First-principles data

the reaction InClBr(g) → InCl(g) + Br(g) was studied in PBE0-D3(BJ)//ωB97X-D3(BJ) (remark: not checked against measurements), where its bond dissociation energy at 0 K equals 1.48 eV.
Within ωB97M-V//ωB97X-D3(BJ), the gas-phase dissociation POBr → PBr + O (remark: not checked against measurements) is found to have a bond dissociation energy at 0 K of 6.53 eV.